First-principles data

Compound; Symmetry; System; Theory; Remark; Result
Ag_i in amorphous InGaZnO4; -; charge +1, mean over cells' lowest sites; r2SCAN; a learned potential made the glass; "Bader charge of Ag 0.60 e; net spin moment 0.0 μB"
Ni3Si; Pm-3m; Ag migration by the vacancy mechanism, on Ni's site, paired with a vacancy of Ni; r2SCAN; -; "Bader charge of Ag (at the transition state) -0.24 e; magnetic moment of Ag (at the transition state) 0 μB; relaxation volume (at the transition state) 6.1 Å³; shortest Ag-Ni distance (at the transition state) 2.48 Å; shortest Ag-Si distance (at the transition state) 2.58 Å"
Au; #225; vacancy-mediated migration of Ag, on Au's site, paired with a vacancy of Au; r2SCAN; -; "Bader charge of Ag (at the transition state) 0.31 e; magnetic moment of Ag (at the transition state) 0 μB; relaxation volume (at the transition state) -3.9 Å³; shortest Ag-Au distance (at the transition state) 2.69 Å"